Crystal	Space group	System	Method	Substitution energy [eV]
Hf2Sb	I4/mmm	Cd-for-Sb substitution, 1 in every 16 substituted	MACE-MPA-0 (machine-learned potential)	1.49